Q: What does HSE06 give for KCe(SO4)2·H2O in P21/c?
A: The theoretical electronic band gap is 4.8 eV.

Task: estimate the r2SCAN shifted to the HSE06 gap result for monoclinic ScAs3O9 in Cc, No. 9.
Answer: real part of the refractive index for E ∥ b at 589 nm 1.72, n(589 nm) at 48° from c 1.73 and index of refraction at 11° to the a-axis for a wavelength of 589 nm 1.75

Q: What does r2SCAN+rVV10 give for C8H9I3O2Te in P-1?
A: The DOS effective mass md* of the conduction band is 4.0 m₀, the effective DOS Nc (T = 300 K) is 2e+20 cm^-3, the energy separation between the two lowest conduction bands is 0.09 eV, the effective mass of holes is 1.3 m₀, the hole DOS mass mdh is 3.0 m₀ and the NV (300 K) is 1.3e+20 cm^-3.

Q: What does r2SCAN+rVV10 give for rhombohedral CaSn2As2 in R-3m, No. 166 (remark: metallic, and in good metals electrons carry most of the heat)?
A: The ratio of bulk modulus to shear modulus is 1.40, the compressional wave velocity is 4.22 km s⁻¹, the transverse acoustic velocity is 2.55 km s⁻¹, the average sound speed v_avg is 2.82 km s⁻¹, the Debye temp. is 284 K and the κL,min is 0.59 W/(m·K).

Q: What does r²SCAN give for trigonal ScRhSb2 in P-3m1, No. 164?
A: The interband imaginary permittivity ε″ at 3 eV is 14 and the interband imaginary permittivity ε″ at 5 eV is 11.

Q: What does HSE06 give for monoclinic MgGe(PO4)2 in C2/m, No. 12?
A: The theoretical lowest direct bandgap is 5.65 eV and the theoretical energy gap including spin-orbit interaction is 5.52 eV.

Task: estimate the HSE06 result for monoclinic Ca3YTi4O12 in Pm, No. 6.
Answer: size of the largest magnetic moment inside any titanium atomic sphere 0.19 μ_B

Task: estimate the r2SCAN+rVV10 result for monoclinic K2AcPuSe4 in P2/m, No. 10.
Answer: electron effective mass 8.00 m₀